Calculated properties

r2SCAN + spin-orbit coupling predicts that Na2BiInCl6 (R3) has a SOC-corrected r2SCAN band gap of 2.21 eV.
Experiment gives BaGa2GeS6 (trigonal, R3) a band gap of 3.26 eV. r2SCAN + spin-orbit coupling gives BaGa₂GeS₆ (BGGS) (C2/c, #15) a SOC-corrected r2SCAN band gap of 2.46 eV.
r2SCAN + spin-orbit coupling predicts that Cd1 Cl6 Rb1 Rh1 (P312, #149) has a SOC-corrected r2SCAN band gap of 2.26 eV.
r2SCAN + spin-orbit coupling predicts that FrGa(SO4)2 (P-3) has a SOC-corrected r2SCAN band gap of 5.61 eV.
r2SCAN + spin-orbit coupling gives O6 Pt1 Rb2 Y2 (C2/m, #12) a SOC-corrected r2SCAN band gap of 2.56 eV.
Experiment gives Tl2S (R-3) a band gap of 1.2 eV. r2SCAN + spin-orbit coupling predicts that Tl₂S (thallium(I) sulfide) (P31m, #157) has a SOC-corrected r2SCAN band gap of 1.07 eV.
r2SCAN + spin-orbit coupling predicts that Ca1 I6 K1 Sb1 (P312, #149) has a SOC-corrected r2SCAN band gap of 2.37 eV.
Experimentally, B4C (R-3m) has a band gap of 2.09 eV (boron carbide, exact stoichiometry not stated; later revised value). r2SCAN + spin-orbit coupling predicts that rhombohedral boron carbide has a SOC-corrected r2SCAN band gap of 1.79 eV.
r2SCAN + spin-orbit coupling gives O3 Pb2 Tl2 (C2/c, #15) a SOC-corrected r2SCAN band gap of 1.51 eV.
r2SCAN + spin-orbit coupling gives O4 Rb1 Sb1 Tl2 (Cm, #8) a SOC-corrected r2SCAN band gap of 2.63 eV.
r2SCAN + spin-orbit coupling gives Cs1 F5 La1 Na1 (C2/c, #15) a SOC-corrected r2SCAN band gap of 6.77 eV.
r2SCAN + spin-orbit coupling predicts that C₁₆H₂₈N₂O₅S (P1, #1) has a SOC-corrected r2SCAN band gap of 5.08 eV.
r2SCAN + spin-orbit coupling gives IrPS (P213) a SOC-corrected r2SCAN band gap of 2.04 eV.
r2SCAN + spin-orbit coupling predicts that Al1 Cl6 Mg1 Rb1 (P3̄1c, #163) has a SOC-corrected r2SCAN band gap of 5.89 eV.
r2SCAN + spin-orbit coupling gives As1 Se4 Y1 (P1̄, #2) a SOC-corrected r2SCAN band gap of 0.81 eV.
r2SCAN + spin-orbit coupling predicts that As3 Na1 O12 Sn2 (R3̄c, #167) has a SOC-corrected r2SCAN band gap of 2.92 eV.
r2SCAN + spin-orbit coupling predicts that C₂H₆KN₄O₄P (Fdd2, #43) has a SOC-corrected r2SCAN band gap of 5.89 eV.
r2SCAN + spin-orbit coupling predicts that SrBe2AsP (I4mm) has a SOC-corrected r2SCAN band gap of 0.86 eV.
In experiments on CuI (F-43m), the band gap is 3.0 eV. r2SCAN + spin-orbit coupling predicts that CuI (copper(I) iodide) (P3m1, #156) has a SOC-corrected r2SCAN band gap of 1.92 eV.
r2SCAN + spin-orbit coupling predicts that MgZn2WN4 (I-42m) has a SOC-corrected r2SCAN band gap of 2.60 eV.
r2SCAN + spin-orbit coupling predicts that C5HN7 (P21/c) has a SOC-corrected r2SCAN band gap of 2.93 eV.
r2SCAN + spin-orbit coupling gives K1 Pa1 Pd1 S3 (Cmcm, #63) a SOC-corrected r2SCAN band gap of 0.57 eV.
r2SCAN + spin-orbit coupling predicts that Mg1 O3 Pt1 (R3c, #161) has a SOC-corrected r2SCAN band gap of 1.51 eV.
r2SCAN + spin-orbit coupling gives SbSCl₉ (trichlorosulfonium hexachloroantimonate) (C2/m, #12) a SOC-corrected r2SCAN band gap of 2.07 eV.
r2SCAN + spin-orbit coupling predicts that C₁₆H₁₅N₃O (P1̄, #2) has a SOC-corrected r2SCAN band gap of 2.73 eV.
r2SCAN + spin-orbit coupling predicts that Cl1 F6 Hg1 P1 (C2, #5) has a SOC-corrected r2SCAN band gap of 2.56 eV.
r2SCAN + spin-orbit coupling predicts that C6O3N6 (P63/m) has a SOC-corrected r2SCAN band gap of 2.58 eV.
r2SCAN + spin-orbit coupling predicts that Ba1 O4 Rh2 (Pmmn, #59) has a SOC-corrected r2SCAN band gap of 1.75 eV.
r2SCAN + spin-orbit coupling gives SrBi2F8 (C2/m) a SOC-corrected r2SCAN band gap of 4.25 eV.
r2SCAN + spin-orbit coupling predicts that Al1 Se3 Y1 (Cm, #8) has a SOC-corrected r2SCAN band gap of 1.67 eV.
r2SCAN + spin-orbit coupling predicts that As1 Rb1 Sr1 (P4/nmm, #129) has a SOC-corrected r2SCAN band gap of 1.36 eV.
r2SCAN + spin-orbit coupling predicts that C₇H₁₀F₆O₄ (C2/c, #15) has a SOC-corrected r2SCAN band gap of 6.93 eV.